Formula	Symmetry	System	Theory	Result
Lu3GaZr2F20	P1	-	r2SCAN	static ε<sub>r</sub> 6.5
LuRh2B2	I4/mmm	wavelength: 633, thickness: 10	PBEsol	colour coordinate b* 5; C*<sub>ab</sub> 6; integrated solar absorptance A<sub>sol</sub> of an optically flat surface 41 %; visible light transmittance of a film 10 nm thick 23 %; width of the hyperbolic energy window 0.00 eV; reflectivity difference ΔR between polarisations at λ = 633 nm 7 points